{"formula": "Li₈NbO₆", "sg": "R-3, rhombohedral", "xc": "PBEsol+DMFT", "largest long-lived d-shell local moment in the paramagnetic state [Bohr magnetons]": 0.895, "max. d-shell μ_inst [Bohr magnetons]": 1.480}
{"formula": "Y₂CoNiB₂N₂", "sg": "P-4m2, tetragonal", "case": "cadmium substitutional on cobalt, 1-in-4 replacement", "xc": "PBEsol+DMFT", "largest long-lived d-shell local moment in the paramagnetic state [Bohr magnetons]": 0.190, "max. d-shell μ_inst [Bohr magnetons]": 1.451}
{"formula": "Nb₂MoVS₈", "sg": "Pmm2, orthorhombic", "case": "neutral niobium vacancy (site 2 of 2), simulation box of 24 atoms", "xc": "PBEsol+DMFT", "largest long-lived d-shell local moment in the paramagnetic state [Bohr magnetons]": 0.583, "max. d-shell μ_inst [Bohr magnetons]": 1.817}
{"formula": "NiBiAsO5", "sg": "P-1", "xc": "PBEsol+DMFT", "largest long-lived d-shell local moment in the paramagnetic state [Bohr magnetons]": 1.884, "max. d-shell μ_inst [Bohr magnetons]": 1.916}
{"formula": "Rh4NiZnIn2", "sg": "P4/mmm", "case": "Sn substituting for In (site 2 of 2), 12.5% Sn", "xc": "PBEsol+DMFT", "largest long-lived d-shell local moment in the paramagnetic state [Bohr magnetons]": 0.774, "max. d-shell μ_inst [Bohr magnetons]": 1.148}
{"formula": "iron monoboride", "sg": "Pnma, orthorhombic", "xc": "PBEsol+DMFT", "largest long-lived d-shell local moment in the paramagnetic state [Bohr magnetons]": 0.806, "max. d-shell μ_inst [Bohr magnetons]": 1.846, "quasiparticle mass renormalization": 2.211}
{"formula": "titanium nitride", "xc": "PBEsol+DMFT", "largest long-lived d-shell local moment in the paramagnetic state [Bohr magnetons]": 0.087, "max. d-shell μ_inst [Bohr magnetons]": 1.426}
{"formula": "trirutile WV₂O₆(100)", "case": "film thickness 4.6 Å", "xc": "PBEsol+DMFT", "largest long-lived d-shell local moment in the paramagnetic state [Bohr magnetons]": 1.905, "max. d-shell μ_inst [Bohr magnetons]": 2.161}